Computed values

Crystal; System; Theory; Remark; ²H quadrupole coupling C_Q (eQV_zz/h) [MHz]; η (EFG)
non-crystalline In-Ga oxide of metal composition In:Ga = 1:5; "H atom (neighbours Ga at 1.59 Å (which has 3 O), Ga at 2.09 Å (4 O); nearest O at 2.41 and 2.68 Å) at an O vacancy holding one H (charge +1; as H on metal; the missing O was bonded to 3 Ga; nearest metals Ga at 1.8 Å, Ga at 2.2 Å, Ga at 2.3 Å, Ga at 2.8 Å and Ga at 3.4 Å)"; r2SCAN meta-GGA; "such values missed their lab check, which had only other elements; a learned potential made the glass"; 0.082; 0.12